1. WC (P-6m2), randomly placed Ti atoms on W sites, 11.8 per 100 lattice sites, or 24% of the W sites, atoms at rest, averaged over directions: PBEsol + Kubo-Greenwood electrical resistivity in the T → 0 limit 98.7 uOhm cm, residual electrical resistivity normalized by defect concentration 8.4 μΩ cm per % of sites
2. Ru₃₆Al₅₄N₁₀ in the amorphous state, melt-and-quench structure, atoms held fixed: LDA + Kubo-Greenwood on PBEsol geometries (remark: the same calculation in r2SCAN missed its lab check on glasses; the true value may be far higher, owing to localization; a learned potential made the glass) resistivity at 0 K 316 uOhm cm
3. wolfram (Im-3m), Cl randomly substituted for W, c = 6.0/100 per lattice site, no phonons, direction-averaged: r²SCAN + Kubo-Greenwood on PBEsol geometries (remark: spin-orbit coupling, which is left out, would probably raise it; many defects may have changed form on relaxing) electrical resistivity in the T → 0 limit 72.7 uOhm cm, residual electrical resistivity normalized by defect concentration 12 μΩ cm per % of sites
4. copper (Fm-3m), Mg randomly substituted for Cu, c = 25.0/100 per lattice site, no phonons, direction-averaged: LDA + Kubo-Greenwood on PBEsol geometries (remark: the lattice partly rebuilt itself on relaxing; a cell changed shape, which a film might not allow) electrical resistivity in the T → 0 limit 10.6 uOhm cm, residual electrical resistivity normalized by defect concentration 0.42 μΩ cm per % of sites
5. tantalum metal (Im-3m), Cu randomly substituted for Ta, c = 12.0/100 per lattice site, no phonons, direction-averaged: PBEsol + Kubo-Greenwood electrical resistivity in the T → 0 limit 53.1 uOhm cm, residual electrical resistivity normalized by defect concentration 4.4 μΩ cm per % of sites
6. cobalt monoaluminide (Pm-3m), O atoms randomly occupying interstitial sites, concentration of 6.1 per 100 lattice sites, magnetic moments initialized parallel, no lattice vibrations, isotropic average, spin-up and spin-down channels conducting in parallel: LDA + Kubo-Greenwood on PBEsol geometries (remark: not checked against measurements; spin mixing could raise it; the interstitials may not be on their most stable site; another site could change it twofold or more; not fully relaxed) electrical resistivity in the T → 0 limit 164 uOhm cm, residual electrical resistivity normalized by defect concentration 27 μΩ cm per % of sites
7. titanium monosilicide (Pnma), anti-site disordering, order parameter η = 0.90 (η = 1 ordered, η = 0 random), parallel initial spins, ions fixed, isotropic average, Mott two-current model (channel conductivities added): LDA + Kubo-Greenwood on PBEsol geometries (remark: not checked against measurements; spin mixing could raise it; may be somewhat high, as the method gives the perfect crystal a resistivity too; the host has few or slow carriers, so it may be off severalfold; relaxed without spin) electrical resistivity in the T → 0 limit 168 uOhm cm
8. molybdenum (Im-3m), In randomly substituted for Mo, c = 3.0/100 per lattice site, no phonons, direction-averaged: LDA + Kubo-Greenwood on PBEsol geometries electrical resistivity in the T → 0 limit 21.0 uOhm cm, residual electrical resistivity normalized by defect concentration 7.0 μΩ cm per % of sites
9. Ni2Si (Pnma), randomly placed Cl atoms on Si sites, 6.2 per 100 lattice sites, or 19% of the Si sites, atoms at rest, averaged over directions: PBEsol + Kubo-Greenwood (remark: many defects may have changed form on relaxing) electrical resistivity in the T → 0 limit 132 uOhm cm, residual electrical resistivity normalized by defect concentration 21 μΩ cm per % of sites
10. ruthenium metal (P6₃/mmc), Ga randomly substituted for Ru, c = 3.1/100 per lattice site, no phonons, direction-averaged: r²SCAN + Kubo-Greenwood on PBEsol geometries electrical resistivity in the T → 0 limit 20.4 uOhm cm, residual electrical resistivity normalized by defect concentration 6.5 μΩ cm per % of sites
11. aluminium (Fm-3m), Ar randomly substituted for Al, c = 2.9/100 per lattice site, no phonons, direction-averaged: LDA + Kubo-Greenwood on PBEsol geometries (remark: many defects may have changed form on relaxing) electrical resistivity in the T → 0 limit 9.3 uOhm cm, residual electrical resistivity normalized by defect concentration 3.2 μΩ cm per % of sites
12. titanium disilicide (Fddd), Cl randomly substituted for Si, 2.9 defects per 100 lattice sites, i.e. 4% of the Si sublattice, static lattice, directionally averaged: r²SCAN + Kubo-Greenwood on PBEsol geometries electrical resistivity in the T → 0 limit 43.7 uOhm cm, residual electrical resistivity normalized by defect concentration 15 μΩ cm per % of sites
13. Al3Ti (I4/mmm), randomly placed interstitial C atoms, D022 structure, 6.2 per 100 lattice sites, atoms at rest, averaged over directions: r²SCAN + Kubo-Greenwood on PBEsol geometries (remark: not checked against measurements; the extrapolation to zero broadening is over 20% unsure) electrical resistivity in the T → 0 limit 55.7 uOhm cm, residual electrical resistivity normalized by defect concentration 8.9 μΩ cm per % of sites
14. ruthenium monoaluminide (Pm-3m), Ru randomly substituted for Al, 6.1 defects per 100 total sites or 12% of Al sites, initial moments parallel, no phonons, isotropic average, spin-up and spin-down conductivities summed: LDA + Kubo-Greenwood on PBEsol geometries (remark: spin mixing could raise it) electrical resistivity in the T → 0 limit 48.9 uOhm cm, residual electrical resistivity normalized by defect concentration 8.0 μΩ cm per % of sites
15. rhodium aluminide (Pm-3m), Ti randomly substituted for Al, 11.8 defects per 100 lattice sites, i.e. 24% of the Al sublattice, static lattice, directionally averaged: LDA + Kubo-Greenwood on PBEsol geometries electrical resistivity in the T → 0 limit 96.7 uOhm cm, residual electrical resistivity normalized by defect concentration 8.2 μΩ cm per % of sites
16. Al3Sc (Pm-3m), randomly placed Mo atoms on Sc sites, 2.9 per 100 lattice sites, or 12% of the Sc sites, atoms at rest, averaged over directions: r²SCAN + Kubo-Greenwood on PBEsol geometries electrical resistivity in the T → 0 limit 39.9 uOhm cm, residual electrical resistivity normalized by defect concentration 14 μΩ cm per % of sites